Computed values

formula & case & functional & remark & ⁷¹Ga C_Q [MHz] & EFG tensor asymmetry \\
\hline
amorphous form of InGaZnO$_{4}$ & Ga atom (bonded to 4 O; 3.79 Å from the defect) at an O vacancy (charge +2; the missing O was bonded to 1 In, 2 Ga and 1 Zn; nearest metals In at 2.3 Å, Zn at 2.3 Å, Ga at 2.4 Å, Ga at 2.7 Å and Ga at 2.9 Å) & DFT (r2SCAN) & such values missed their lab check; a learned potential made the glass; includes a lasting rearrangement of the glass & -18.8 & 0.69 \\